Compound & Space group & Case & Method & Result \\
\hline
ordered Ba0.5Sr0.5HfO3 & P4/mmm & +2% biaxial strain in the (100) plane & DFT (PBE) & energy relative to the unstrained cell 12.25 meV/atom; mean in-plane stress, positive in tension 6.119 GPa \\
rocksalt zinc monoxide & Fm-3m & +0.5% biaxial strain in the (001) plane & rigid-ion Morse (force field) & energy relative to the unstrained cell 0.488 meV/atom; mean in-plane stress, positive in tension 1.705 GPa \\
RuIn3 & P4_2/mnm & -3% uniaxial strain along [110] & DFT (PBE) & energy relative to the unstrained cell 8.584 meV/atom; uniaxial stress, positive in tension -3.995 GPa \\
orthorhombic magnesium silicon nitride & Pna2_1 & -1% uniaxial strain along [100] & DFT (PBE) & energy relative to the unstrained cell 0.844 meV/atom; uniaxial stress, positive in tension -2.399 GPa \\
HfZr2NbO8 & P-4m2 & -1.5% biaxial strain in the (001) plane & PET-OMAD-S (machine-learned potential) & energy relative to the unstrained cell 9.076 meV/atom; mean in-plane stress, positive in tension -8.964 GPa \\
SnSi2 & I-4m2 & -0.8% biaxial strain in the (110) plane & GFN1-xTB (tight binding) & energy relative to the unstrained cell 0.992 meV/atom; mean in-plane stress, positive in tension -0.788 GPa \\
anatase TiO2 & I41/amd & +1% biaxial strain in the (001) plane & DFT (PBEsol) & energy relative to the unstrained cell 1.902 meV/atom; mean in-plane stress, positive in tension 2.858 GPa \\
ordered GaP0.125As0.875 & Cm & +5.4% shear strain between [001] and [010] & DFT (PBE) & energy relative to the unstrained cell 9.525 meV/atom; shear stress 2.407 GPa \\